Pb5SnC4Ge2 (P1) was studied in DFT-PBEsol, where its bulk modulus equals 71 GPa.
Within vdW-DF2, GaAl3N2P2 (P3m1) is found to have a bulk modulus of 96 GPa.
lanthanum ruthenium carbide (LaRuC2) (Cmcm) was studied in PET-OMat-S (machine-learned potential), where its bulk modulus equals 140 GPa.
ordered Sc0.5Al0.5N (P-3m1) was studied in PET-OMAD-S (machine-learned potential), where its bulk modulus equals 220 GPa.
Within PET-MAD-S 1.6 (machine-learned potential), hafnium tantalum palladium antimonide (HfTa3Pd2Sb6) (Fmm2) is found to have a bulk modulus of 123 GPa.
LaCo2Al intermetallic (R-3m) was studied in PET-OMat-S (machine-learned potential), where its bulk modulus equals 76 GPa.
Within DFT-PBEsol, scandium gallium nitride (Sc6GaN7) (Immm) is found to have a bulk modulus of 213 GPa.
Within DFT-PBEsol, Ag2BiGaO4 (P-3m1) is found to have a bulk modulus of 110 GPa.
Within DFT-PBEsol, Y2CuIn intermetallic (Fm-3m) is found to have a bulk modulus of 70 GPa.
Within DFT-r2SCAN, Hg2BeSe2Te (Imm2) is found to have a bulk modulus of 53 GPa.
Within DFT-PBEsol, TaAg2In intermetallic (F-43m) is found to have a bulk modulus of 133 GPa.
Within GFN1-xTB (tight binding), ordered InSb0.25P0.75 (Pm-3m) is found to have a bulk modulus of 109 GPa.
YZrZn2 intermetallic (Fm-3m) was studied in HISS, where its bulk modulus equals 86 GPa.
ordered PbGe0.5Si2.5 (P3m1) was studied in DFT-PBEsol, where its bulk modulus equals 62 GPa.
SnPbGe4 (Imm2) was studied in DFT-HSE06, where its bulk modulus equals 53 GPa.
strontium platinum antimonide (SrPtSb2) (Cmmm) was studied in HISS, where its bulk modulus equals 53 GPa.